First-principles data

[DFT (r2SCAN)] amorphous InGaZnO4 of low density (5.24 g/cm³), O atom (bonded to 3 In and 1 Ga; to 2 In and 1 Ga without the defect; 2.63 Å from the defect) at an O vacancy holding one H (charge -1; as H on metal; the missing O was bonded to 2 In and 1 Ga; nearest metals Ga at 1.8 Å, In at 2.2 Å, In at 2.5 Å, Ga at 3.2 Å and In at 3.5 Å) (remark: not checked against measurements; a learned potential made the glass; metals trap two of the electrons, and in HSE06 such forms are almost never as stable as charge +1; includes a lasting rearrangement of the glass; without the cell's charged background, about 0.2 eV higher per unit of positive charge; with the core hole its sign may differ): initial-state O 1s core-level shift (CLS) from the mean O binding energy in the defect-free film = 0.15 eV, initial-state ΔBE(O 1s) vs. the same atom without the defect = 0.38 eV